With HSE06 (with PBE's spin-orbit coupling added), we obtain for Sn2HfO6 (space group Pnnm) (gap: HSE06, wavelength: 589, thickness: 500) a theoretical E_g^dir − E_g (with SOC) of 0.00 eV.